DD-PBE0 on HSE06 geometries gives the boron–vacancy complex (B<sub>Ga</sub>–V<sub>Ga</sub>) in cubic GaAs (charge -1, spin 1, about Cs symmetry, nucleus: As with 1 B at 2.12 Å and 2 Ga at 2.50 Å, with the most spin) a quadrupole coupling constant e²qQ/h of ⁷⁵As of 32.3 MHz and a spin-up minus spin-down electron count in the atom's Voronoi cell of 0.348 electrons.